DFT results

Formula  Symmetry  Functional  Density [g/cm³]  Energy above competing phases [meV/atom]  Cohesive energy [eV/atom]  States at Fermi level [per eV per atom]
Sc₄B  P-3m1  DFT (r2SCAN)  3.11  30  4.70  0.73